First-principles data

Within r²SCAN, Fe3Rh5Si2 (space group P4/mbm) is found to have an elastic shear modulus of 79 GPa and a Young modulus of 210 GPa.